Computed values

Q: What does PBEsol give for the (010) surface of HfTiO4 (P21212) (7.6 Å film)?
A: The avg. NN distance r_NN is 1.914 Å, the distance between the top and bottom atomic planes of the slab is 6.680 Å and the shortest nearest-neighbor distance is 1.805 Å.

Q: What does r²SCAN give for Pb2SbAs3O12 (P312)?
A: The hole effective mass m_h* harmonically averaged over directions is 0.634 m₀.

Q: What does r²SCAN+D3(BJ)-ATM give for Ti3IrSi4 (#6)?
A: The formation energy from the elements is -0.69 eV per atom.

Task: estimate the PET-MAD-S 1.6 (machine-learned potential) result for a zinc-blende InSb(110) slab (#216) (film 13.8 angstroms in thickness).
Answer: γ_surf 0.47 J m-2

Q: What does r²SCAN give for an alpha-cristobalite SiO2(001) slab (film 10.6 angstroms in thickness)?
A: The calculated bandgap energy is 4.27 eV.
Measurements on bulk SiO2 (phase not stated) find a band gap of 9.0 eV (300 K).

Task: estimate the PBEsol result for an ordered AgAl0.5Ga0.5AsI(100) slab (#5) (film 15.3 angstroms in thickness).
Answer: calculated bandgap energy 0.57 eV

Q: What does PBE give for a neutral missing oxygen atom (next to 1 Ga) in InGaCuO4 (#160) (28 atoms per supercell) (remark: doubtful)?
A: The density of states within about 0.4 eV of the Fermi energy is 0.330 states/eV per atom and the spin polarisation near the Fermi level is -33.48 %.

Q: What does PBEsol give for Cs2CdPbBr6 (P4/mmm)?
A: The excess enthalpy over a mechanical mixture of Pm-3m CsPbBr3 and Pm-3m CsCdBr3 is 1.909 meV/atom.

Q: What does PET-OMAD-S (machine-learned potential) give for Bi3SbS2TeSe3 (#8) (remark: doubtful: it includes the strain energy of another functional's geometry)?
A: The formation energy from the elements is -0.33 eV per atom.

Task: estimate the PBEsol result for an AuIn(110) slab (#123) (film 7.8 angstroms in thickness).
Answer: work function 4.45 eV

Q: What does PBEsol give for substitutional copper on the cadmium site in MgCdZnO3 (#11) (1/4 substitution)?
A: The net μ_spin per cell is 0.999 μ_B and the maximum site-projected spin moment is 0.543 μ_B.

Task: estimate the PBE result for a C54 TiSi2(001) slab (film 4.3 angstroms in thickness).
Answer: avg. NN distance r_NN 2.490 Å, distance between the top and bottom atomic planes of the slab 2.235 Å and shortest nearest-neighbor distance 2.455 Å

Task: estimate the rev-vdW-DF2 result for a neutral missing tin atom in SnSb2Te4 (#166) (28 atoms per supercell).
Answer: average outward displacement of the defect's nearest neighbors -0.060 Å and maximum displacement of a host atom from its unrelaxed position 0.277 Å

Task: estimate the revTPSS result for a Ga3As2Sb(010) slab (#44) (film 18.5 angstroms in thickness).
Answer: ionization potential (IP) 4.54 eV

Q: What does PBEsol give for an ordered K2Se0.5Te0.5(11-20) slab (#166) (film 8.3 angstroms in thickness)?
A: The CBM depth below vacuum is 2.06 eV.

Task: estimate the r²SCAN result for the (110) surface of Cs2PtH3F3 (Fmm2) (9.3 Å film).
Answer: calculated direct gap E_g,dir 3.002 eV